ruthenium aluminide (Pm3̄m), interstitial P (Pᵢ), most stable site, P next to 2 Al and 4 Ru, P taken from P2 gas by r2SCAN+rVV10 on rescaled r2SCAN geometries (remark: not checked against measurements) -> solution energy (without zero-point energy) 1.73 eV, solution energy (with zero-point energy from r2SCAN) 1.79 eV
amorphous Ta₃₉Al₁₄N₄₇ with one added Cu atom, relaxed from the largest voids, mean over sites by r2SCAN meta-GGA (remark: not checked against measurements; a learned potential made the glass) -> solution energy (against bulk Cu) 1.46 eV
Co (Fm-3m), O trapped at a vacancy, ferromagnetic, O next to 5 Co, including the vacancy's formation, O taken from O2 gas by RPBE (remark: not checked against measurements) -> solution energy (without zero-point energy) 0.87 eV, solution energy (with zero-point energy) 0.90 eV
titanium aluminide (P4/mmm), interstitial P (Pᵢ), most stable site, P next to 4 Ti and 2 Al, P taken from PH3 with release of H2 by r2SCAN+rVV10 on rescaled r2SCAN geometries (remark: not checked against measurements; run without spin, though r2SCAN would give the crystal moments) -> solution energy (without zero-point energy) 0.79 eV, solution energy (with zero-point energy from r2SCAN) 0.64 eV